Calculated properties

[PBE] barium lead niobium oxide BaPbNb2O6 (P4/mmm, no. 123), P4/mmm order with 33% unlike pairs: density of electronic states g(E) within roughly 0.4 eV on either side of the Fermi level = 0.295 states/eV per atom
[RPBE] TaSiC2 (P63mc, no. 186): density of electronic states g(E) within roughly 0.4 eV on either side of the Fermi level = 0.352 states/eV per atom
[PBE] hafnium titanium vanadium sulfide HfTi2VS8 (P2/m, no. 10): density of electronic states g(E) within roughly 0.4 eV on either side of the Fermi level = 0.325 states/eV per atom, spin polarization P close to the Fermi level = 50.24 %, maximum local spin moment = 0.914 μB
[PBEsol] zirconium titanium niobium nitride Zr4Ti2NbN7 (R-3m, no. 166): density of electronic states g(E) within roughly 0.4 eV on either side of the Fermi level = 0.388 states/eV per atom
[LDA] TaNbSSe3 (P3m1, no. 156), +3% biaxial strain in the (0001) plane, other dimensions held (remark: doubtful): density of electronic states g(E) within roughly 0.4 eV on either side of the Fermi level = 0.712 states/eV per atom
[optB88-vdW] TaVN2 (P-6): density of electronic states g(E) within roughly 0.4 eV on either side of the Fermi level = 0.227 states/eV per atom
[PBE] intermetallic Fe8Co5Ni3 (P2/m, no. 10), +1.6% biaxial strain in the (001) plane, other dimensions held: density of electronic states g(E) within roughly 0.4 eV on either side of the Fermi level = 0.963 states/eV per atom, spin polarization P close to the Fermi level = -67.98 %, maximum local spin moment = 2.790 μB, strain energy = 6.769 meV per atom, direction-averaged in-plane stress σip (positive for tension) = 6.064 GPa
[r2SCAN] iridium diselenide (Pa-3, no. 205): density of electronic states g(E) within roughly 0.4 eV on either side of the Fermi level = 0.704 states/eV per atom
[GFN1-xTB (tight binding)] NbSi7C8 (P3m1), +3% biaxial strain in the (0001) plane, other dimensions held: density of electronic states g(E) within roughly 0.4 eV on either side of the Fermi level = 0.207 states/eV per atom
[LDA (VWN)] hafnium zirconium titanium nitride Hf3ZrTi2N6 (P-1, no. 2): density of electronic states g(E) within roughly 0.4 eV on either side of the Fermi level = 0.370 states/eV per atom
[PW91] intermetallic Fe3Co2Ni7 (P-4m2, no. 115): density of electronic states g(E) within roughly 0.4 eV on either side of the Fermi level = 0.736 states/eV per atom, spin polarization P close to the Fermi level = -53.96 %, maximum local spin moment = 2.859 μB
[LDA] intermetallic Ag3Co3Sn2 (R3m, no. 160), no spin: density of electronic states g(E) within roughly 0.4 eV on either side of the Fermi level = 1.025 states/eV per atom
[rVV10] titanium niobium oxide TiNb3O8 (P2/m, no. 10): density of electronic states g(E) within roughly 0.4 eV on either side of the Fermi level = 0.516 states/eV per atom
[SCAN] TiPt4Te6Se4 (P3m1, no. 156), +2.4% biaxial strain in the (0001) plane (remark: doubtful): density of electronic states g(E) within roughly 0.4 eV on either side of the Fermi level = 0.333 states/eV per atom
[RPBE] tantalum molybdenum carbide Ta3Mo3C4 (P3m1, no. 156): density of electronic states g(E) within roughly 0.4 eV on either side of the Fermi level = 0.478 states/eV per atom
[PBE] Hf2Zr5CN6 (Cm), +2.4% biaxial strain in the (001) plane: density of electronic states g(E) within roughly 0.4 eV on either side of the Fermi level = 0.297 states/eV per atom
[PBE+D3(BJ)] TaMo3S5Te3 (Pm, no. 6): density of electronic states g(E) within roughly 0.4 eV on either side of the Fermi level = 0.305 states/eV per atom
[PBE] intermetallic Ti3Ta3Ru4Cu2 (P-3m1, no. 164), -2.4% biaxial strain in the (0001) plane (remark: doubtful: the average over energy may be far from the value at the Fermi level itself, and can even change the other way): density of electronic states g(E) within roughly 0.4 eV on either side of the Fermi level = 0.599 states/eV per atom
[PBE] tantalum sulfide Ta3S4 (P63/m, no. 176) (remark: doubtful): density of electronic states g(E) within roughly 0.4 eV on either side of the Fermi level = 0.354 states/eV per atom
[LDA] calcium zinc iron oxide CaZnFe4O8 (R3m, no. 160): density of electronic states g(E) within roughly 0.4 eV on either side of the Fermi level = 0.523 states/eV per atom, spin polarization P close to the Fermi level = -19.85 %, maximum local spin moment = 3.371 μB
[PBE+D3(BJ)] Li2CuS2 (P-4m2), P-4m2 order with 33% unlike pairs (remark: doubtful): density of electronic states g(E) within roughly 0.4 eV on either side of the Fermi level = 0.598 states/eV per atom
[r2SCAN+D3(BJ)] tantalum tungsten sulfide TaW3S8 (Pmm2, no. 25), -1% biaxial strain in the (010) plane: density of electronic states g(E) within roughly 0.4 eV on either side of the Fermi level = 0.237 states/eV per atom, strain energy = 3.568 meV per atom, direction-averaged in-plane stress σip (positive for tension) = -3.088 GPa
[PBEsol] ZnNi2O4 (Cmcm) (remark: not the ground state; doubtful): density of electronic states g(E) within roughly 0.4 eV on either side of the Fermi level = 0.578 states/eV per atom, ΔE relative to I41/a = 101.5 meV per atom
[LDA] Cu6SbAsS8 (Pm, no. 6), -2.4% biaxial strain in the (100) plane: density of electronic states g(E) within roughly 0.4 eV on either side of the Fermi level = 0.311 states/eV per atom
[AM05] InGaSiO4 (C2/m): density of electronic states g(E) within roughly 0.4 eV on either side of the Fermi level = 0.161 states/eV per atom
[r2SCAN] NbWCo4 (P-6m2), +1.2% shear strain between [0001] and [1-100]: density of electronic states g(E) within roughly 0.4 eV on either side of the Fermi level = 1.410 states/eV per atom, strain energy = 0.517 meV per atom, τ = 1.143 GPa
[PBE+D3(BJ)] InB6P7 (Fmm2, no. 42): density of electronic states g(E) within roughly 0.4 eV on either side of the Fermi level = 0.075 states/eV per atom
[r2SCAN] titanium platinum silicide Ti5Pt3Si8 (Pm, no. 6): density of electronic states g(E) within roughly 0.4 eV on either side of the Fermi level = 0.478 states/eV per atom
[LDA] indium copper oxide InCuO (C2/c, no. 15), at 10 GPa (remark: doubtful: the average over energy may be far from the value at the Fermi level itself, and can even change the other way): density of electronic states g(E) within roughly 0.4 eV on either side of the Fermi level = 0.201 states/eV per atom
[PBE] Hg2Sn2S2TeSe (Pmm2, no. 25): density of electronic states g(E) within roughly 0.4 eV on either side of the Fermi level = 0.344 states/eV per atom
[PBEsol] tantalum niobium oxide TaNb3O8 (Cmmm, no. 65): density of electronic states g(E) within roughly 0.4 eV on either side of the Fermi level = 0.474 states/eV per atom
[PBEsol] tantalum niobium carbide Ta2Nb5C7 (C2/m, no. 12), C2/m order with 33% unlike pairs: density of electronic states g(E) within roughly 0.4 eV on either side of the Fermi level = 0.348 states/eV per atom